Computed values

According to transition-state theory on RPBE//r2SCAN+rVV10, the etch step (*O)2SiF2 + HF(g) + H2O(g) → (*O)SiF3 + *OH + H2O(g) (HF breaking the Si-O back bond, with H2O as the proton's relay; once the site has reacted with 1 HF) on hydroxylated α-cristobalite SiO2(101) with 4.9 single silanols per nm² (cell area 1.63 nm²) (remark: r2SCAN+rVV10 missed its lab check on barriers; the products lie above the transition state; the saddle may be that of another motion) has a log10 of the first-order rate constant in s⁻¹ for reaction of the adsorbed reactant at 25 °C of -4.1, a log10 of the first-order rate constant in s⁻¹ for reaction of the adsorbed reactant at 250 °C of 3.1 and a log10 of the first-order rate constant in s⁻¹ for reaction of the adsorbed reactant at 600 °C of 7.0.
At the transition-state theory on HSE06-D3(BJ)//r2SCAN+rVV10 level, the reaction Si-H* + MgCp2 → Si-Mg(C5H5)* + CpH (ligand exchange on a hydrogen-ended surface) on Si(100)-2×1 with both atoms of every dimer capped by a single H (surface supercell of 1.18 nm²) (remark: not checked against measurements) shows a log₁₀ of the first-order rate constant for reaction from the adsorbed state, in s⁻¹, at 100 °C of -4.1, a log₁₀ of the first-order rate constant for reaction from the adsorbed state, in s⁻¹, at 200 °C of -0.5, a log₁₀ of the first-order rate constant for reaction from the adsorbed state, in s⁻¹, at 300 °C of 1.9 and a log₁₀ of the first-order rate constant for reaction from the adsorbed state, in s⁻¹, at 400 °C of 3.5.
According to transition-state theory on rev-vdW-DF2//r2SCAN+rVV10, the etch step (*Ge)2(*GeH)Si(OH) + H2O(g) + H2O(g) → (*Ge)2Si(OH)2 + *GeH2 + H2O(g) (H2O breaking the Si-Ge dimer bond, with a second H2O as the proton's relay) on H/Si0.5Ge0.5(100)-(2×1) at a coverage of one H on each dimer atom (Si center, neighbors before reaction O (1.66 Å), Ge (2.39 Å), Ge (2.39 Å) and Ge (2.46 Å), scission of the 2.46 Å bond, 1.22 nm² cell) (remark: r2SCAN+rVV10 missed its lab check on barriers; one random arrangement of the alloy) has a base-10 logarithm of the first-order rate constant in s⁻¹ for reaction of the adsorbed reactant at 25 °C of -3.4, a base-10 logarithm of the first-order rate constant in s⁻¹ for reaction of the adsorbed reactant at 250 °C of 2.8 and a base-10 logarithm of the first-order rate constant in s⁻¹ for reaction of the adsorbed reactant at 600 °C of 6.0.